DFT results

| crystal | space group | system | theory | remark | result |
|---|---|---|---|---|---|
| GeAs4 | R-3m | (01-12) surface | r²SCAN+rVV10 | perhaps lowered by a distortion | surface energy γ 0.44 J/m^2 |
| PbW4O12 | Im-3m | - | phonons alone in r²SCAN, at 300 K | - | electron MFP at 300 K from r²SCAN 14.1 nm |
| Hg1 Np1 O4 | Cmmm | - | r²SCAN+U | - | K0 69 GPa |
| As2 H1 La2 P3 Si2 | P21 | - | HSE06 | - | theoretical energy band gap 0.49 eV |
| (211) Ac1 In3 surface | Pm-3m | - | PBEsol | - | surface energy γ 0.61 J/m^2 |
| Li5 Rh4 Sc4 Sn5 Ti1 Tl1 | I-4 | - | r2SCAN | - | theoretical electronic band gap Eg with SOC included 0.84 eV |
| La1 O9 Ta3 | Pnma | - | HSE06 | - | phonon mean-free-path at a normalised accumulated thermal conductivity of 0.5 at 300 K (Peierls–Boltzmann equation, HSE06) 11.0 nm; four-phonon scattering rate normalized to the total rate for heat-carrying phonons at 300 K (BTE at the HSE06 level) 6.6 % |
| B1 Lu1 | P6/mmm | - | r²SCAN+rVV10 | - | mean atomic volume 15.6 Å3/atom |
| Ba3 Ge2 La2 S4 | R-3m | - | r²SCAN+rVV10 | - | K0 57 GPa |
| O6 Pt1 Re2 | P-31m | - | HSE06 | - | theoretical minimum direct energy gap 1.18 eV; theoretical electronic band gap Eg with SOC included 0.70 eV |
| Ba1 Ge1 Hg1 Te4 | Ama2 | - | r2SCAN | - | formation energy -0.71 eV/atom |
| I2 Mg1 Sb2 | P-3m1 | - | HSE06 | - | theoretical minimum direct energy gap 2.06 eV |